Compound & System & Method & Remark & E$_{CBM}$ - E(0/-1) [eV] & E$_{CBM}$ - E(-1/-2) [eV] & E(0/-1) - E$_{VBM}$ [eV] & E(-1/-2) - E$_{VBM}$ [eV] \\
\hline
interstitial oxygen in amorphous InGaZnO$_4$ & at a site where it rests at charge 0 as a peroxide ion, with O bonded to Ga at 2.05 Å, and O bonded to In at 2.15 Å, In at 2.21 Å, In at 2.65 Å & HSE06 & a learned potential made the glass; not checked against measurements, and a related check on crystals missed; a single hole may be bound too weakly; one site in one model & 0.44 & 1.04 & 2.03 & 1.44 \\